Relaxed structures from a DFT study of these cases:
- a Ga vacancy near the interface of amorphous SiO2 on amorphous InGaZnO4
- a Ga vacancy with added 2 H near the interface of amorphous SiO2 on amorphous InGaZnO4

They can include metastable forms and reference structures, such as a clean host or a free molecule. Learned potentials proposed many of the starting structures, and made any amorphous part.

A periodic cell (Ga19H2In20O150Si35Zn20, charge +5), relaxed in r2SCAN:
246
Lattice="11 0 0 0 11 0 0 0 26.3236" pbc="T T T"
Si 9.293 10.126 0.1
O 7.602 10.01 0.203
O 6.713 1.921 0.423
O 4.615 10.296 0.363
Zn 0.469 5.803 0.546
O 1.557 7.481 0.543
O 9.75 0.574 0.555
Zn 8.823 2.182 0.616
O 4.643 3.781 0.575
O 2.046 2.568 0.702
Ga 6.266 0.19 0.76
O 1.908 10.416 0.793
In 5.456 5.818 0.906
O 9.572 5.996 1.028
O 9.996 9.052 1.133
O 6.751 7.448 1.172
Ga 0.854 8.846 1.824
Zn 3.007 3.949 1.858
In 8.716 7.575 1.994
In 1.736 1.077 2.127
O 1.056 4.816 2.244
O 9.132 3.159 2.253
Zn 4.455 9.55 2.433
O 6.064 10.965 2.562
O 4.333 5.499 2.668
O 2.482 8.556 2.857
Ga 10.7 3.725 2.954
O 10.783 7.584 3.142
O 0.609 10.429 3.145
O 3.384 0.031 3.206
O 6.072 3.017 3.236
O 3.151 2.64 3.298
Zn 7.873 2.527 3.51
O 0.573 2.21 3.622
Zn 3.555 7.09 3.564
In 4.909 1.379 3.787
Ga 5.577 4.672 3.807
Zn 0.757 6.057 3.85
O 8.117 8.643 3.786
O 7.093 5.753 3.959
O 5.009 8.379 3.968
Zn 7.256 10.375 4
Ga 2.152 9.977 4.146
O 8.475 0.88 4.374
O 10.266 4.684 4.565
Zn 6.647 7.53 4.607
In 10.602 0.645 4.714
Ga 2.362 2.331 4.946
O 2.388 6.251 4.899
In 9.907 8.268 4.921
O 5.791 0.053 5.357
O 1.804 0.617 5.422
O 4.863 4.867 5.505
In 8.361 5.136 5.516
O 4.206 2.185 5.7
O 2.703 9.092 5.673
O 7.295 3.306 5.782
Zn 4.822 9.258 5.786
O 10.796 9.862 5.824
O 1.805 3.646 6.173
Ga 3.124 5.016 6.178
O 0.205 7.019 6.185
O 8.591 7.164 6.217
Zn 10.833 3.773 6.292
In 7.926 1.326 6.448
O 10.064 1.959 6.366
Ga 1.935 7.582 6.43
O 6.093 7.911 6.597
Ga 5.596 3.595 6.711
Ga 4.62 0.834 6.923
O 8.222 10.307 7.008
O 3.184 6.486 7.349
In 2.039 10.516 7.283
O 9.378 4.833 7.437
Ga 7.602 8.608 7.502
O 6.003 1.862 7.616
Zn 10.05 9.904 7.643
O 4.337 10.118 7.551
Ga 10.114 6.664 7.659
O 3.925 3.983 7.782
Zn 5.235 6.669 7.833
O 6.424 4.867 8.041
O 3.023 1.225 8.112
O 1.635 8.59 8.157
Zn 10.488 1.704 8.257
Ga 2.482 2.949 8.365
O 0.361 0.027 8.493
O 9.326 8.184 8.47
O 8.393 2.071 8.629
O 0.667 3.19 8.77
Ga 8.044 4.084 8.775
O 0.445 6.082 8.894
O 6.94 9.008 9.24
In 2.391 6.924 9.335
Ga 6.597 1.624 9.36
O 4.513 7.589 9.445
Zn 4.916 4.189 9.569
In 4.923 9.616 9.622
Ga 10.928 4.567 9.811
Zn 1.043 9.52 9.918
O 5.427 0.567 10.22
H 8.96 1.673 10.233
O 3.264 2.988 10.172
O 6.632 3.298 10.174
O 9.137 4.444 10.216
O 3.726 5.518 10.46
In 8.578 8.865 10.493
O 2.892 10.066 10.524
In 3.179 1.047 10.733
O 10.338 9.956 10.747
H 9.039 6.266 11.129
O 1.664 7.889 11.126
O 9.005 1.517 11.207
O 6.624 6.527 11.232
Ga 4.715 6.889 11.294
O 0.821 4.861 11.403
Zn 2.725 4.25 11.516
O 9.37 7.12 11.466
Ga 10.568 0.505 11.69
O 1.196 1.302 11.784
O 6.621 5.363 11.94
O 4.797 8.685 11.88
In 7.69 3.009 12.067
In 0.352 6.843 12.365
O 7.668 9.344 12.389
O 7.788 5.134 12.53
In 2.808 8.987 12.695
O 3.655 0.922 12.815
O 5.745 2.704 12.844
O 4.452 6.163 13.034
Zn 0.578 4.029 13.186
Zn 8.032 0.107 13.338
Zn 8.559 7.813 13.348
Ga 5.874 9.161 13.347
O 9.97 10.912 13.37
O 6.103 0.068 13.452
Si 5.084 1.34 13.51
O 2.558 4.386 13.454
O 10.363 5.462 13.642
O 10.419 8.292 13.62
O 2.091 7.082 13.695
O 8.323 2.046 13.85
O 1.361 10.111 13.801
In 1.791 1.242 13.899
O 10.95 2.455 13.942
Si 3.141 5.875 13.924
Si 10.805 9.741 14.179
O 6.789 7.793 14.273
O 4.196 9.279 14.401
Si 9.579 2.443 14.843
In 5.217 3.795 14.857
O 4.702 1.869 14.981
O 6.57 5.184 14.999
Si 9.822 5.408 15.172
O 8.693 6.568 15.347
O 9.239 3.92 15.41
Si 7.043 6.641 15.423
O 3.651 5.564 15.473
O 10.334 9.884 15.71
O 2.057 1.919 15.777
Si 4.134 9.662 16.009
O 9.803 1.424 16.058
O 0.077 5.649 16.131
O 5.465 10.507 16.309
O 2.817 10.511 16.395
O 7.924 10.755 16.536
Si 9.524 10.939 16.651
O 6.551 7.129 16.864
O 4.213 8.351 16.935
Si 2.473 0.985 17.029
O 4.531 3.785 16.98
Si 3.587 5.144 17.083
Si 6.546 0.183 17.282
O 6.307 1.801 17.353
O 2.093 4.877 17.571
Si 0.572 5.486 17.651
Si 5.264 7.467 17.797
O 3.741 1.495 17.91
Si 4.977 2.51 17.964
O 1.264 0.94 18.082
O 4.412 6.109 18.054
O 9.984 10.733 18.167
O 0.596 6.973 18.268
O 10.597 4.519 18.489
O 6.459 10.649 18.803
Si 10.969 0.711 19.009
O 10.108 2.055 19.246
O 5.823 8.134 19.156
O 5.297 3.131 19.403
O 2.589 8.049 19.613
Si 1.114 7.384 19.735
Si 10.351 3.554 19.772
Si 5.856 9.609 19.881
O 4.31 9.914 20.257
O 0.416 0.071 20.407
O 3.116 4.147 20.416
O 0.14 8.451 20.456
O 1.222 6.042 20.616
O 0.667 3.502 20.698
Si 4.68 3.897 20.685
O 9.101 4.078 20.68
O 5.342 5.363 20.896
Si 3.321 8.789 20.862
Si 1.743 4.607 21.118
O 6.643 9.701 21.286
Si 0.627 9.753 21.306
O 4.085 7.649 21.734
O 2.18 9.537 21.729
O 4.893 3.014 22.016
Si 5.05 6.408 22.098
Si 8.788 3.958 22.261
O 7.481 3.062 22.53
O 6.49 7.004 22.487
O 1.922 4.724 22.715
O 10.796 9.913 22.664
O 6.017 0.836 22.815
Si 6.691 10.37 22.781
O 8.934 8.064 22.854
Si 6.055 2.431 22.972
O 10.11 3.385 23
O 8.558 5.412 23.011
O 8.276 10.617 23.07
Si 7.901 6.892 23.215
O 4.394 5.56 23.348
Si 9.425 9.53 23.374
Si 2.948 5.042 23.904
O 6.04 9.451 23.938
O 5.734 2.853 24.515
Si 10.571 3.407 24.545
O 0.737 2.316 24.762
O 2.985 3.666 24.786
O 2.405 6.299 24.796
O 7.651 6.94 24.839
O 9.679 9.548 24.971
O 2.85 9.075 25.123
O 2.993 0.908 25.215
O 10.903 4.908 25.155
Si 2.226 2.362 25.407
O 9.164 3.167 25.369
In 8.723 5.28 25.633
Si 2.777 7.558 25.744
In 6.281 8.413 25.651
Si 3.073 10.455 25.965
Si 5.931 3.22 26.066
O 4.342 7.317 26.248
O 6.884 4.547 26.282

A periodic cell (Ga19H2In20O150Si35Zn20, charge +4, net moment 1 μB), relaxed in r2SCAN:
246
Lattice="11 0 0 0 11 0 0 0 26.3236" pbc="T T T"
O 6.95 4.521 0.015
Si 9.384 10.077 0.114
O 7.684 9.971 0.187
O 4.705 10.236 0.291
O 6.776 1.881 0.418
Zn 8.922 2.118 0.543
Zn 0.519 5.737 0.549
O 9.85 0.515 0.575
O 4.704 3.747 0.591
O 1.609 7.421 0.558
Ga 6.334 0.142 0.729
O 2.129 2.473 0.722
O 2.021 10.341 0.806
In 5.508 5.796 0.935
O 9.625 5.949 1.033
O 6.759 7.457 1.179
O 10.063 8.988 1.151
Zn 3.084 3.865 1.87
In 8.744 7.527 1.94
Ga 0.92 8.741 1.861
In 1.834 0.967 2.137
O 9.248 3.1 2.201
O 1.148 4.723 2.232
Zn 4.549 9.451 2.466
O 6.111 10.864 2.519
O 4.372 5.435 2.687
Ga 10.819 3.593 2.932
O 2.618 8.474 2.857
O 6.138 2.897 3.215
O 10.911 7.501 3.151
O 0.707 10.324 3.156
Zn 7.945 2.37 3.339
O 3.473 10.945 3.271
O 3.276 2.59 3.357
O 0.699 2.098 3.631
Zn 3.657 7.023 3.646
O 8.194 8.538 3.746
Ga 5.612 4.549 3.779
Zn 0.851 5.949 3.825
In 5.009 1.271 3.853
O 7.116 5.629 3.889
Zn 7.378 10.278 3.901
O 5.132 8.292 4.058
Ga 2.231 9.86 4.165
O 8.595 0.79 4.263
O 10.431 4.519 4.566
In 10.67 0.537 4.727
Zn 6.789 7.402 4.679
In 9.937 8.13 4.905
Ga 2.418 2.24 4.955
O 2.433 6.184 4.954
O 6.059 0 5.288
In 8.486 4.892 5.318
O 1.855 0.533 5.453
O 4.896 4.749 5.492
O 7.303 3.177 5.737
O 2.751 8.98 5.706
Zn 4.954 9.375 5.736
O 4.244 2.037 5.78
O 10.875 9.716 5.808
O 8.575 6.878 6.02
Ga 3.194 4.966 6.212
O 0.171 6.899 6.22
In 7.886 1.195 6.343
O 1.899 3.547 6.255
O 10.098 1.834 6.356
Zn 10.888 3.628 6.393
Ga 1.866 7.522 6.458
Ga 5.621 3.452 6.676
O 6.148 7.927 6.704
O 8.323 10.224 6.893
Ga 4.499 0.897 7.234
In 2.021 10.43 7.277
O 9.388 4.685 7.424
H 6.941 5.584 7.367
O 3.072 6.404 7.446
Ga 9.976 6.543 7.617
Zn 10.094 9.748 7.62
O 4.319 10.109 7.567
O 6.029 1.79 7.668
Ga 7.484 8.797 7.659
O 4.021 3.914 7.822
Zn 4.802 7.232 7.787
O 6.647 4.814 7.88
O 2.904 1.21 8.236
O 1.556 8.54 8.157
Zn 10.378 1.585 8.321
Ga 2.412 2.986 8.292
O 9.127 8.071 8.407
O 8.396 1.919 8.512
O 0.35 10.942 8.477
O 0.589 3.167 8.697
Ga 8.151 3.848 8.72
O 0.293 6.048 8.942
O 6.886 9.426 9.301
Ga 6.733 1.501 9.449
In 2.198 6.936 9.446
O 4.275 7.767 9.524
Zn 4.809 4.048 9.689
In 4.82 9.742 9.82
O 6.601 3.321 9.94
Ga 10.887 4.493 9.859
Zn 0.909 9.627 9.998
O 5.256 0.716 10.181
O 3.062 3.096 10.163
O 9.165 4.046 10.267
In 8.472 8.839 10.549
O 3.736 5.562 10.551
O 6.57 6.839 10.569
O 10.15 10.083 10.702
O 2.777 10.15 10.682
In 2.944 1.161 10.755
O 7.415 5.822 10.934
O 1.44 7.993 11.119
Ga 4.783 6.896 11.28
O 8.487 1.347 11.408
O 0.75 4.926 11.437
Zn 2.651 4.32 11.588
O 9.189 7.226 11.6
Ga 10.236 0.646 11.661
O 0.917 1.41 11.754
In 7.676 3.207 11.867
O 4.696 8.625 11.96
O 7.076 5.309 12.119
In 0.116 6.917 12.34
O 7.467 9.399 12.391
O 5.749 2.739 12.518
In 2.674 9.015 12.711
O 3.482 1.244 12.806
Zn 7.807 0.292 12.977
Zn 0.475 4.13 13.239
O 4.513 6.074 13.161
O 5.897 0.187 13.336
Zn 8.453 7.921 13.315
O 9.775 0.004 13.402
Si 5.002 1.576 13.365
Ga 5.782 9.277 13.389
O 2.441 4.421 13.509
O 2.113 7.062 13.514
O 10.222 5.515 13.721
H 5.313 5.761 13.678
O 10.33 8.359 13.739
O 1.229 10.211 13.757
In 1.599 1.344 13.85
O 10.722 2.575 13.967
Si 3.061 5.852 14.014
O 8.027 2.375 14.134
Si 10.669 9.859 14.176
O 6.717 7.867 14.33
O 4.101 9.351 14.413
O 4.839 2.113 14.867
O 6.395 5.303 14.874
Si 9.447 2.58 14.973
In 6.377 3.316 15.278
Si 9.774 5.51 15.279
O 8.622 6.622 15.502
Si 6.986 6.703 15.453
O 9.137 4.046 15.636
O 3.477 5.828 15.563
O 1.96 1.98 15.714
O 10.318 10.035 15.739
Si 4.076 9.765 16.011
O 9.684 1.546 16.169
O 0.099 5.685 16.157
O 5.415 10.633 16.265
O 2.762 10.599 16.408
O 7.885 10.8 16.635
Si 9.485 0.023 16.708
O 6.457 7.106 16.902
Si 2.404 1.095 16.976
O 4.654 3.932 16.96
O 4.2 8.479 16.961
Si 3.6 5.205 17.059
O 6.3 1.943 17.238
Si 6.484 0.262 17.273
O 2.13 4.791 17.579
Si 0.636 5.455 17.665
O 3.712 1.623 17.812
Si 5.193 7.544 17.825
Si 4.931 2.634 17.929
O 1.245 1.058 18.083
O 4.313 6.21 18.097
O 9.986 10.777 18.205
O 0.699 6.938 18.292
O 10.625 4.51 18.491
O 6.294 10.832 18.812
Si 10.993 0.741 19.039
O 5.812 8.258 19.139
O 10.1 2.059 19.328
O 5.323 3.121 19.398
O 2.644 8.069 19.659
Si 10.382 3.569 19.794
Si 1.182 7.375 19.762
Si 5.826 9.712 19.904
O 0.498 0.053 20.392
O 3.162 4.118 20.439
O 4.299 9.963 20.368
O 0.178 8.435 20.453
O 0.714 3.507 20.691
Si 4.728 3.888 20.699
O 9.149 4.128 20.702
O 1.297 6.045 20.663
O 5.375 5.361 20.895
Si 3.346 8.791 20.935
Si 1.794 4.593 21.139
Si 0.65 9.74 21.312
O 6.694 9.779 21.258
O 4.133 7.64 21.773
O 2.181 9.493 21.801
O 4.973 3 22.018
Si 5.091 6.389 22.118
Si 8.853 3.952 22.284
O 7.554 3.036 22.526
O 6.54 6.965 22.499
O 10.79 9.923 22.641
O 1.969 4.67 22.736
Si 6.723 10.358 22.801
O 6.058 0.83 22.873
O 8.967 8.043 22.876
Si 6.126 2.425 22.994
O 10.193 3.382 22.986
O 8.606 5.391 23.059
O 8.296 10.59 23.133
Si 7.94 6.872 23.25
O 4.434 5.518 23.351
Si 9.457 9.512 23.401
Si 2.994 4.989 23.925
O 6.041 9.398 23.901
O 5.81 2.881 24.525
Si 10.619 3.383 24.548
O 0.774 2.277 24.789
O 3.034 3.609 24.802
O 2.452 6.246 24.809
O 7.682 6.915 24.869
O 9.777 9.498 24.984
O 2.891 9.013 25.11
O 3.031 0.846 25.192
O 10.966 4.863 25.173
O 9.176 3.127 25.3
Si 2.27 2.3 25.417
In 8.783 5.233 25.636
In 6.295 8.405 25.641
Si 2.822 7.505 25.753
Si 3.146 10.394 25.943
Si 6.001 3.199 26.091
O 4.383 7.269 26.254

A periodic cell (Ga19H2In20O150Si35Zn20, charge +5), relaxed in HSE06:
246
Lattice="11 0 0 0 11 0 0 0 26.3236" pbc="T T T"
Si 9.337 10.069 0.067
O 7.641 9.987 0.201
O 4.645 10.315 0.262
O 9.843 0.511 0.443
O 6.763 1.912 0.446
Zn 8.945 2.113 0.388
Zn 0.494 5.815 0.481
O 1.622 7.472 0.531
O 4.687 3.757 0.577
Ga 6.278 0.167 0.68
O 2.09 2.501 0.679
O 1.982 10.373 0.778
In 5.468 5.81 0.888
O 9.603 5.997 1.013
O 6.763 7.436 1.105
O 10.04 9.025 1.127
Zn 3.055 3.888 1.831
Ga 0.934 8.801 1.809
In 8.718 7.577 1.891
O 9.273 3.134 2.035
In 1.793 1.011 2.089
O 1.135 4.781 2.173
Zn 4.501 9.537 2.473
O 6.047 10.928 2.482
O 4.402 5.496 2.678
Ga 10.787 3.671 2.842
O 2.654 8.549 2.838
Zn 7.938 2.417 3.103
O 10.968 7.563 3.094
O 0.686 10.364 3.129
O 3.422 0.049 3.253
O 3.255 2.666 3.338
O 6.168 2.959 3.355
O 0.644 2.16 3.541
Zn 3.707 7.098 3.642
O 8.204 8.596 3.686
In 4.977 1.337 3.841
Ga 5.59 4.623 3.818
Zn 0.895 6.004 3.756
Zn 7.362 10.33 3.788
O 7.073 5.713 3.96
O 5.141 8.393 4.11
Ga 2.215 9.935 4.125
O 8.556 0.885 4.161
O 10.353 4.597 4.473
In 10.618 0.641 4.644
Zn 6.821 7.513 4.723
In 9.999 8.205 4.804
Ga 2.389 2.287 4.922
O 2.452 6.247 4.922
O 6.116 0.086 5.253
In 8.455 5.023 5.344
O 1.723 0.614 5.42
O 4.849 4.768 5.524
O 4.15 2.008 5.726
O 2.699 9.129 5.702
Zn 5.015 9.407 5.824
O 10.612 9.879 5.767
O 7.33 3.351 5.984
O 8.687 7.009 5.965
In 7.786 1.269 6.18
O 1.814 3.607 6.167
Zn 10.84 3.694 6.226
Ga 3.127 4.988 6.205
O 0.262 7.089 6.187
O 9.969 1.931 6.308
Ga 1.994 7.584 6.417
Ga 5.643 3.662 6.806
O 6.219 8.002 6.765
Ga 4.448 0.981 7.202
In 1.94 10.534 7.233
O 8.132 10.553 7.323
O 9.405 4.84 7.386
O 3.213 6.487 7.378
Ga 10.031 6.709 7.531
Zn 9.984 9.923 7.592
O 4.403 10.2 7.57
O 5.944 1.934 7.673
O 3.866 3.936 7.809
Ga 7.497 8.873 7.762
Zn 5.231 6.747 7.884
O 2.865 1.222 8.216
Zn 10.334 1.7 8.214
O 6.354 4.898 8.166
O 1.678 8.658 8.191
Ga 2.367 2.977 8.395
O 9.198 8.205 8.385
O 0.29 0.041 8.461
Ga 8.063 4.157 8.635
O 8.391 2.24 8.795
O 0.555 3.225 8.765
O 0.405 6.182 8.831
In 2.343 6.983 9.328
Ga 6.612 1.685 9.372
O 4.499 7.651 9.507
O 6.912 9.141 9.507
Zn 4.838 4.153 9.61
Ga 10.871 4.682 9.727
In 4.85 9.686 9.697
Zn 1.018 9.608 9.922
O 9.04 4.808 10.072
O 5.368 0.644 10.203
O 3.15 3.015 10.202
H 8.958 1.917 10.311
O 6.508 3.273 10.338
O 3.653 5.558 10.437
O 2.86 10.131 10.628
In 8.582 9.015 10.662
In 3.126 1.109 10.842
O 10.325 10.088 10.799
H 9.117 6.451 10.98
O 1.64 7.927 11.153
O 9.03 1.705 11.28
O 6.63 6.551 11.31
Ga 4.612 6.903 11.326
O 0.702 4.916 11.366
Zn 2.614 4.322 11.499
O 9.376 7.243 11.487
Ga 10.512 0.614 11.792
O 6.762 5.373 11.802
O 1.152 1.386 11.887
O 4.763 8.669 11.944
O 7.931 5.043 12.069
In 7.453 2.778 12.182
In 0.338 6.883 12.398
O 7.662 9.382 12.583
In 2.769 9.023 12.733
O 3.574 0.914 12.915
O 5.585 2.71 12.983
O 4.416 6.071 13.004
Zn 0.454 4.032 13.121
O 2.427 4.403 13.434
Ga 5.831 9.169 13.402
O 9.926 10.935 13.445
O 6.039 0.097 13.504
Zn 8.56 7.883 13.525
Si 4.974 1.317 13.643
O 10.293 5.498 13.642
Zn 7.98 0.071 13.725
O 2.102 7.083 13.706
O 10.432 8.323 13.685
O 1.339 10.154 13.835
Si 3.108 5.833 13.917
In 1.725 1.289 13.99
O 8.231 2.056 13.998
O 10.861 2.49 13.974
Si 10.803 9.779 14.23
O 6.701 7.769 14.328
O 4.159 9.297 14.426
O 6.604 5.13 14.802
Si 9.534 2.484 14.921
In 5.234 3.754 14.996
O 4.629 1.851 15.107
Si 9.795 5.441 15.184
O 8.64 6.586 15.332
Si 6.983 6.563 15.397
O 9.211 3.966 15.468
O 3.655 5.474 15.459
O 10.339 9.923 15.761
O 1.946 1.856 15.879
Si 4.123 9.642 16.04
O 9.796 1.467 16.127
O 0.042 5.723 16.127
O 5.467 10.475 16.314
O 7.911 10.804 16.434
O 2.819 10.471 16.461
Si 9.512 10.973 16.688
O 6.477 6.896 16.868
O 4.253 8.304 16.907
Si 2.422 0.929 17.102
O 4.517 3.775 17.056
Si 3.537 5.114 17.096
Si 6.545 0.166 17.272
O 6.264 1.772 17.379
O 2.034 4.846 17.525
Si 0.537 5.502 17.644
Si 5.244 7.398 17.805
O 3.69 1.483 17.963
Si 4.939 2.468 18.023
O 4.306 6.104 18.078
O 1.247 0.779 18.175
O 9.885 10.734 18.212
O 0.605 6.973 18.277
O 10.548 4.53 18.445
O 6.545 10.583 18.764
Si 10.918 0.667 19.066
O 5.867 8.092 19.115
O 10.116 2.054 19.207
O 5.308 3.071 19.449
O 2.607 8.078 19.575
Si 10.334 3.554 19.727
Si 1.157 7.38 19.734
Si 5.916 9.565 19.858
O 4.37 9.895 20.196
O 3.124 4.051 20.45
O 0.277 0.044 20.489
O 0.182 8.421 20.478
O 0.66 3.522 20.63
O 9.077 4.052 20.62
O 1.319 6.029 20.585
Si 4.692 3.853 20.724
Si 3.351 8.81 20.819
O 5.314 5.34 20.874
Si 1.755 4.577 21.107
Si 0.642 9.727 21.337
O 6.694 9.676 21.253
O 4.094 7.654 21.686
O 2.224 9.592 21.666
O 4.943 2.993 22.055
Si 5.033 6.399 22.069
Si 8.81 3.938 22.21
O 7.532 3.014 22.51
O 6.473 6.971 22.471
O 1.898 4.692 22.706
O 10.877 9.791 22.736
O 6.085 0.803 22.804
O 8.924 8.025 22.792
Si 6.768 10.34 22.754
O 10.173 3.421 22.907
O 8.554 5.393 22.913
Si 6.118 2.393 22.982
O 8.354 10.581 23.018
Si 7.902 6.851 23.163
O 4.358 5.551 23.301
Si 9.451 9.457 23.36
Si 2.931 5.023 23.886
O 6.113 9.425 23.902
O 5.805 2.812 24.528
Si 10.582 3.457 24.468
O 0.725 2.35 24.75
O 2.991 3.651 24.774
O 2.41 6.284 24.779
O 7.675 6.881 24.789
O 9.648 9.406 24.96
O 2.954 0.879 25.145
O 10.904 4.93 25.114
O 2.872 9.052 25.077
O 9.132 3.197 25.203
Si 2.219 2.34 25.374
In 8.75 5.263 25.636
In 6.335 8.38 25.588
Si 2.817 7.544 25.709
Si 3.103 10.438 25.905
Si 5.982 3.206 26.075
O 4.38 7.288 26.188
O 6.91 4.542 26.3
